With r²SCAN, we obtain for an YPdAu2(001) slab (space group Pmmn, orthorhombic) (2 Au termination above Pd) a Δz of surface Au (positive away from the slab center) of -0.07 angstrom. With r²SCAN, we obtain for a (01-12) slab of manganese carbodiimide (MnCN2) (space group R-3m, rhombohedral) (N termination above MnC) a Δz of surface N (positive away from the slab center) of -0.16 angstrom. With r2SCAN+rVV10, we obtain for a hexagonal GST124(10-110) slab (Te termination above Sb) a Δz of surface Te (positive away from the slab center) of -0.08 angstrom. Calculations on an ordered CdSe0.5S0.5(001) slab (space group I-42d, tetragonal) (a half layer of Cd termination above SeS) with r2SCAN+rVV10 yield a Δz of surface Cd (positive away from the slab center) of -1.25 angstrom. With r²SCAN, we obtain for a β-zirconium oxyphosphate(201) slab (O (out of ZrO) termination above 2 O, OP, Zr (out of ZrO) and O) a Δz of surface O (positive away from the slab center) of -0.14 angstrom. Calculations on the (110) surface of Pt (space group Fm-3m) (ending in half a plane of Pt over Pt) with r²SCAN yield a Δz of surface Pt (positive away from the slab center) of -0.25 angstrom. Calculations on the (110) surface of HfTaSn (space group I4/mmm) (ending in half a plane of Ta over HfSn) with r²SCAN yield a Δz of surface Ta (positive away from the slab center) of -0.65 angstrom. With r²SCAN, we obtain for the (110) surface of half-Heusler MnNiSb (space group F-43m) (ending in MnNiSb over MnNiSb) a Δz of surface Mn (positive away from the slab center) of -0.08 angstrom, a Δz of surface Ni (positive away from the slab center) of -0.14 angstrom and a Δz of surface Sb (positive away from the slab center) of 0.10 angstrom. With r²SCAN, we obtain for the (10-10) surface of YNiSn (space group P-62m) (ending in half a plane of YNiSn over Sn) a Δz of surface Sn (positive away from the slab center) of 0.12 angstrom, a Δz of surface Ni (positive away from the slab center) of -0.29 angstrom and a Δz of surface Y (positive away from the slab center) of -0.21 angstrom. Calculations on the (210) surface of MgB4O7 (space group Cmcm) (ending in O (out of B3O6) over BO, B2O3 (out of B3O6), Mg, BO3 (out of B3O6), BO, B3O5 (out of B3O6) and Mg) with r²SCAN yield a Δz of surface O (positive away from the slab center) of -0.02 angstrom. Calculations on an ordered W0.5Mo2.5Al(001) slab (space group P-4m2, tetragonal) (a half layer of Mo termination above Mo2Al) with r²SCAN yield a Δz of surface Mo (positive away from the slab center) of -0.14 angstrom. With r2SCAN+rVV10, we obtain for the (010) surface of K3GaTe3 (space group P21/c) (ending in KTe over KTe and K) a Δz of surface Te (positive away from the slab center) of -0.29 angstrom and a Δz of surface K (positive away from the slab center) of -0.26 angstrom. Calculations on a Cs3HgBr5(011) slab (space group Pnma, orthorhombic) (Br termination above Br and Hg) with r2SCAN+rVV10 yield a Δz of surface Br (positive away from the slab center) of -0.43 angstrom. Calculations on a Ba7In2Se6F8(010) slab (space group C2/m, monoclinic) (Ba7In2Se6F8 termination above Ba7In2Se6F8) with r²SCAN yield a Δz of surface In (positive away from the slab center) of -0.48 angstrom. Calculations on the (110) surface of Cr4GeTe8 (space group F-43m) (ending in CrTe2 over Cr2GeTe4) with r2SCAN+rVV10 yield a Δz of surface Te (positive away from the slab center) of 0.09 angstrom and a Δz of surface Cr (positive away from the slab center) of -1.38 angstrom. With r²SCAN, we obtain for a CuAs2O6(100) slab (space group C2/c, monoclinic) (O termination above O, As and O) a Δz of surface O (positive away from the slab center) of -0.19 angstrom. With r²SCAN, we obtain for a cubic perovskite strontium germanate(100) slab (a half layer of SrO termination above GeO2) a Δz of surface Sr (positive away from the slab center) of 0.05 angstrom and a Δz of surface O (positive away from the slab center) of -0.21 angstrom. With r²SCAN, we obtain for the (10-10) surface of SrB12H12 (space group P31c) (ending in H over half a plane of H, BH and BH) a Δz of surface H (positive away from the slab center) of -0.04 angstrom. With r²SCAN, we obtain for a (110) slab of lead difluoride (PbF2) (space group Fm-3m, cubic) (PbF2 termination above PbF2) a Δz of surface Pb (positive away from the slab center) of -0.10 angstrom and a Δz of surface F (positive away from the slab center) of -0.16 angstrom. Calculations on a Cs2PtH6(110) slab (space group Fm-3m, cubic) (2 H termination above Cs2PtH2) with r²SCAN yield a Δz of surface H (positive away from the slab center) of -0.12 angstrom. Calculations on a NiPd3(102) slab (space group P4/mmm, tetragonal) (Pd termination above NiPd) with r²SCAN yield a Δz of surface Pd (positive away from the slab center) of -0.02 angstrom. Calculations on a Zr4CN(110) slab (space group I4_1md, tetragonal) (2 Zr termination above CN) with r²SCAN yield a Δz of surface Zr (positive away from the slab center) of -0.27 angstrom. Calculations on a TbPt4In(110) slab (space group F-43m, cubic) (a half layer of Pt termination above TbPt2In) with r²SCAN yield a Δz of surface Pt (positive away from the slab center) of -0.30 angstrom. With r2SCAN+rVV10, we obtain for a (010) slab of potassium monophosphide (KP) (space group P2_12_12_1, orthorhombic) (K termination above P and K) a Δz of surface K (positive away from the slab center) of -0.05 angstrom.